First-principles data

According to rev-vdW-DF2, 2H-tungsten diselenide has a computed minimum direct energy gap of 1.516 eV. Experimentally, it has a smallest direct gap of 1.71 eV (2H, 77 K, A exciton transition energy, exciton binding not added). At the PET-OMat-S+D3(BJ) (machine-learned potential) level, orthorhombic ordered AlP0.25As0.75 in Amm2 (+1.5% biaxial strain in the (001) plane) shows an atomic volume of 22.4 Å³/atom.